single Li atom on S-deficient freestanding monolayer 1T-TiS2, one S atom removed from the top surface
functional: HSE06+rVV10 on r2SCAN+rVV10 geometries
remark: not checked against measurements
energy barrier for penetration through the sheet from above, measured from the landing site: 2.05 eV
penetration barrier from below, relative to the landing site: 2.01 eV

cubic CoSi2 (cobalt disilicide) (space group Fm-3m), vanadium on the Co site
functional: r2SCAN + defect scattering theory
remark: not checked against measurements
dilute-limit defect resistivity per at.%: 25.1 μΩ cm per at.%

non-crystalline Ga-Zn oxide of metal composition Ga:Zn = 1:1, O atom (bonded to 1 Ga and 3 Zn at 1.84 to 2.03 Å), no defects, quench #1
functional: HSE06 on r2SCAN geometries
remark: such values missed their lab check; a learned potential made the glass
¹⁷O C_Q: 1.89 MHz

bare Si(001) slab with the (2×1) reconstruction, band of the Sn-H stretch of SnH3 bonded to Si (the higher in wavenumber of 2 such; one mode per cell) at the reacting site after the step SnH4(g) → SnH3* + H* (at the two atoms of one dimer (bare Si and bare Si)), slab model with a cell area of 2.4 nm²
functional: PBEsol
remark: not checked against measurements; the product may have lower forms
IR band intensity per simulation cell (electric field along the surface normal): 54 km/mol

α-cristobalite SiO2(101) with 4.9 single silanols per nm², Hf atom (in C3H9HfO3; bonded to 3 O, and to 2 O of the surface) of the adsorbed product of the step O-H* + Hf(OMe)4 → O-Hf(OMe)3* + MeOH, coverage 0.61 per nm²
functional: r2SCAN+rVV10
remark: the product may have lower forms
smallest bond length d(Hf–O): 1.89 angstrom
largest bond length d(Hf–O): 2.03 angstrom
shortest Hf–O bond length to the surface: 1.95 angstrom
d_max(Hf–O) to the surface: 2.35 angstrom
height along the surface normal, measured from the adsorbate-free slab's topmost heavy atom: 1.2 angstrom

the reaction TiBr2* + H* → TiBr* + HBr* on Si-terminated C49-TiSi2(021) (axes a < c < b)
functional: rev-vdW-DF2
breaking Ti-Br bond distance at the TS: 3.40 angstrom
Br–H distance in the transition state, forming bond: 1.48 angstrom
rigid-slab imaginary frequency at the first-order saddle point, given as a positive number: 19 cm^-1
net QTAIM charge on the adsorbate in the transition state: 0.58 e
zero-point energy correction to the forward activation energy: -0.03 eV

amorphous InGaZnO4 of low density (5.53 g/cm³), Ga atom (bonded to 5 O; to 4 O without the defect; 2.43 Å from the defect) at interstitial H (charge -1; as a hydroxyl; nearest metals Ga at 2.4 Å, Zn at 2.5 Å, Zn at 2.5 Å, Zn at 2.9 Å and Ga at 3.1 Å)
functional: HSE06 on r2SCAN geometries
remark: such values missed their lab check; a learned potential made the glass; it may ionize in a larger cell; metals trap two of the electrons, and in HSE06 such forms are almost never as stable as charge +1; includes a lasting rearrangement of the glass
C_Q (e²qQ/h) of ⁷¹Ga: 18.9 MHz

a 2-atom Ni cluster on bare GaAs(110), lowest form found, including any reaction with the surface
functional: r2SCAN+rVV10
remark: this method missed its lab check; an atom lies within the surface; it reacts with the surface, and a lower structure may well be missing
island binding energy per atom with respect to well-separated adatoms (> 0 if bound): 0.01 eV
energy per atom relative to the bulk metal: 1.12 eV
E_bind per atom, free-atom reference (positive = stable): 3.73 eV

H-loss channel forming GeF⁻ in DEA to gaseous GeHF
functional: r2SCAN-D4//ωB97X-D3(BJ)
remark: not checked against measurements
thermodynamic threshold energy at 0 K: 1.63 eV

(0001) surface of AlN, three quarters of its topmost aluminum atoms capped by NH2 and the remainder by NH3, following adsorption of 8.0 HF per square nanometer, removal of one surface atom as AlF3(g), in-plane supercell area: 1.00 nm2
functional: rev-vdW-DF2//r2SCAN+rVV10
remark: not checked against measurements; an upper bound; the polar slab has an unscreened field
lowest removal energy found among the sites, with any ligands supplied by the surface: 6.83 eV

H at the Σ5 (210)[001] symmetric tilt grain boundary in bcc Mo, interstitial, 1.13 solute atoms per nm²
functional: r2SCAN + Landauer transport
remark: this method missed its lab check on pure metals' clean boundaries; may not be converged
additional specific resistance due to the solute: 0.012 fΩ m²
area-specific resistance: 0.957 fΩ m²
average electron reflection coefficient: 53.7 %
ballistic Landauer conductance per unit area: 0.5610 ×10¹⁵ S/m²

ZnTe (space group F-43m), C on Zn's site
functional: r2SCAN+rVV10
Bader charge of the C atom in charge state +2: -0.79 e
Bader charge of the C atom in charge state +1: -0.63 e
Bader charge of the C atom in charge state 0: -0.50 e
Bader charge of the C atom in charge state -2: -0.84 e
Bader charge of the C atom in charge state -3: -1.05 e